clean C54-TiSi₂(001), surface Ti atom (bonded to 8 Si, and to S of the adsorbate; level with the adsorbate-free surface's top heavy atom) beside intact adsorbed H2S, adsorbed at an areal density of 0.64/nm² by RPBE ΔSCF on r²SCAN+rVV10 geometries (remark: its lab check passed, but had no case like this; the thin slab distorts; the surface is metastable, as it has a lower form; its calibration, in a metal, may not carry over; at best metastable, as a reacted form is lower) -> core-level Ti 2p3/2 binding energy (from the Fermi level, calibrated to one measured line) 453.85 eV